Calculated properties

## monoclinic Al₆P₄SbAs (No. 8), (010)-oriented surface, film thickness 11.9 Å
DFT (PBEsol) results
ionization energy: 5.09 eV